DFT results

compound & symmetry & system & functional & remark & result \\
\hline
interstitial H in amorphous In-Zn oxide (In:Zn = 1:5) & - & 150-atom sample no. 5 & DFT-HSE06 & a learned potential made the glass; not checked against measurements; the RPA puts such levels lower in energy & (+1/-1) transition level below the conduction band minimum (most stable site for each charge state, hydride only for charge -1) -0.89 eV \\
rutile-type TiO$_{2}$ with 1 Ga and 1 Ta substituted on the Ti sublattice per 16-formula-unit cell & - & lowest arrangement found, stress-free, space group Fmmm, the ideal rutile cell's axes a ≤ b, single domain at 0 K and fixed strain & DFT (LDA) & the same calculation in r2SCAN+rVV10 missed its lab check; functionals disagree over twofold along one direction; undoped rutile TiO2 comes out much too soft & mean static relative permittivity 212; static dielectric tensor component ε$_{aa}$ 191; static dielectric constant along b 191; c-axis static dielectric constant 253 \\
gaseous O2⁺ & - & doublet, cation of: oxygen & ωB97X-D3(BJ) & - & distance between the O atoms 1.102 angstrom \\
amorphous ternary oxide containing indium and gallium in a mole ratio of 3 to 1 & - & In atom (bonded to 6 O; 3.98 Å from the defect) at an O vacancy holding one H (charge +1; as H on metal; the missing O was bonded to 2 In and 2 Ga; nearest metals Ga at 2.0 Å, In at 2.1 Å, Ga at 2.3 Å, In at 2.7 Å and Ga at 3.3 Å) & HSE06 on r2SCAN geometries & such values missed their lab check, which had only other elements; a learned potential made the glass & quadrupole coupling constant C_Q of ¹¹⁵In 167 MHz \\
Si(nPr)Cl3 adsorbed on hydroxylated monoclinic ZrO2(-111), with 4.5 bridging OH per nm² & - & undissociated, 0.75 molecules/nm² & HSE06-D3//r2SCAN+rVV10 & not checked against measurements; partly dissociated, with a bond stretched by over 18%; at best metastable, as a reacted form is lower in r2SCAN+rVV10; a bond of the surface opens & binding energy to the surface (negative if bound) -2.39 eV \\
ordered Ge$_{0.25}$Si$_{0.75}$ & P$\bar{4}$m2 & gold replacing silicon (Au$_{Si}$), ordered alloy, host site 2g (neighbors: 2 × Si, 2 × Ge, ⟨d⟩ = 2.38 Å), growth limit of lowest defect formation energy, μ − μ(element) = -0.02 eV for Au and 0 eV for Si & r2SCAN with HSE06 band edges & not checked against measurements & ΔE$_{f}$(q = +1) with the Fermi energy at the VBM 1.47 eV; ΔE$_{f}$(q = 0) with the Fermi energy at the VBM 1.75 eV; ΔE$_{f}$(q = -1) with the Fermi energy at the VBM 2.40 eV; ΔH$_{f}$ (E$_{F}$ = E$_{VBM}$ + E$_{g}$/2) 1.75 eV \\
fluorine-on-oxygen substitutional defect in amorphous indium-gallium-zinc oxide (In:Ga:Zn molar ratio of 3:1:1) & - & averaged over sites, E$_{F}$ = CBM, ½F$_{2}$ and ½O$_{2}$ references & HISS & a learned potential made the glass; not checked against measurements; the sites that gave a value needn't be typical; some sites trap no further electrons; some of its traps are shallow in r2SCAN, and may ionise in a larger cell & defect formation energy E^f[X^q] for q = -1 0.51 eV \\
the hcp Ti(0001) / hcp Ru(0001) junction & - & the lowest in energy of 3 small samples, listed from the bottom up, matched at 13:16 surface cells, strained by up to 1.1%, each crystal's close-packed rows turned from the last one's by 14°, with about 50% of the atoms exchanged at random between the two interfacial planes & LAK + Landauer transport & the same calculation in r2SCAN missed its lab check on sharp joins of pure metals; the mixing is imposed, and needn't be stable; may not be converged & RA 2.38 fΩ m²; electron reflection coefficient R (mean), bottom Ti side incidence 54.7 %; mean electron reflectance for downward incidence from the upper Ru 83.0 %; Landauer–Büttiker conductance per unit area 0.2895 ×10¹⁵ S/m² \\
amorphous SiO$_{2}$ with 4.1 OH/nm² & - & tetrakis(dimethylamido)hafnium adsorbed on a full inhibitor layer of trimethoxy(propyl)silane (bound by Si(nPr)(OMe)3 + H* → SiC5H13O2* + CH4O; 2.8 per nm²), less one molecule per cell,, in-plane cell area 1.45 nm² & transition-state theory on r2SCAN+rVV10 & not checked against measurements; one patch of a glass that a learned potential made; the slab has a lower form; with estimated vibrations & E$_{a}$(molecular desorption, 250 °C) in the Arrhenius rate law 0.78 eV; log10 of the frequency factor for molecular desorption in s⁻¹ at 250 °C 19.1; log10 of the rate coefficient for molecular desorption in s⁻¹ at 150 °C 9.8; log10 of the rate coefficient for molecular desorption in s⁻¹ at 250 °C 11.6; log10 of the rate coefficient for molecular desorption in s⁻¹ at 350 °C 12.8 \\
Si(111), with one Cl on each top Si atom & - & etch step (*Si)2SiCl2 + Cl(g) → (*Si)SiCl3 + *Si• (Cl• breaking the Si-Si back bond; once the site has reacted with 1 Cl2), 1.15 nm² cell & HSE06-D3(BJ)//r2SCAN+rVV10 & not checked against measurements; an adsorbed atom starts beneath the surface; includes the strain of a crowded layer; its electronic state is in doubt; other bonds change too; without the halogen atom's spin-orbit coupling & reaction energy ΔE$_{r}$ from the isolated reactants to the product -2.27 eV \\
H(ads) on the Cu (111) facet & - & 15.8 H/nm² adlayer (8 per cell), weakest-bound atom in its most stable position, in the presence of the other adatoms & rev-vdW-DF2 & - & height of H relative to the top atomic plane of the clean surface 0.96 angstrom; H–Cu NN distance 1.69 angstrom; shortest distance from this hydrogen atom to another hydrogen atom of the layer 2.47 angstrom; Bader effective charge of H -0.22 e \\
aqueous cleavage of the Si-N bond of SiF2-NH in the ring SiF2NH(SiH2NH)2 (a cluster model of silicon nitride) by F⁻ & - & associative pathway, 3 additional explicit waters, etchant concentration 1 mol/L & LC-ωPBE-D3(BJ)/SMD//B3LYP-D4 & this method missed its lab check; ωB97M-V's Si-N barriers are far below those from measured etch rates & effective activation Gibbs energy at 25 °C (maximum rise above the lowest preceding minimum, reactants included) 76.5 kJ/mol; log10 of the Eyring rate constant per bond (s⁻¹) at 25 °C and 1 M etchant -0.6 \\
monoclinic HfO2 & P21/c & C on O's site next to F on O's site, charge +2, spin 1/2, on the O site with 3 Hf at a mean 2.08 Å and the O site with 3 Hf at a mean 2.08 Å, about C1 symmetry, nucleus: Hf with 5 O at 2.09 to 2.16 Å, 1 C at 2.20 Å and 1 F at 2.25 Å, 2.2 Å from the atom with the most spin & DFT-HSE06 & the isotropic part lacks core polarization & isotropic component of the ¹⁷⁷Hf hyperfine tensor 1.99 MHz; ¹⁷⁷Hf anisotropic hyperfine parameter b (A∥ = a + 2b) 4.17 MHz \\
fluorinated α-Al2O3(0001), with 15.3 bridging F per nm² & - & band of the antisymmetric Al-F stretch of F bonded to two Al (mixed with the motion of the slab's own bonds; skeletal bend at Al bonded to three F and three O; the lower in wavenumber of 2 such; 8 modes per cell), 1.4 nm² cell & r2SCAN+rVV10 & such values missed their lab check in r2SCAN+rVV10; less sure, as it couples to atoms that were held & intensity-weighted mean harmonic frequency 504 cm^-1 \\
δ-Ni$_{2}$Si(100) slab (cell axes b < a < c) with Ni termination and a PF$_{3}$ adsorbate layer & - & slab cell with a surface area of 1.05 nm² & r2SCAN+rVV10//rev-vdW-DF2 & not checked against measurements; at best metastable in rev-vdW-DF2; a forced packing, past saturation & mean energy of adsorption per adsorbed species at 6.7 nm⁻² (more negative = stronger binding, zero = unbound) -1.33 eV; mean energy of adsorption per adsorbed species at 7.6 nm⁻² (more negative = stronger binding, zero = unbound) -0.96 eV \\
W & Im-3m & randomly placed interstitial B atoms, 12.0 per 100 lattice sites, atoms at rest, averaged over directions & PBEsol + Kubo-Greenwood & not checked against measurements; spin-orbit coupling, which is left out, would probably raise it & residual resistivity ρ$_{0}$ 66.9 uOhm cm; residual resistivity per unit defect concentration 5.6 μΩ cm per % of sites \\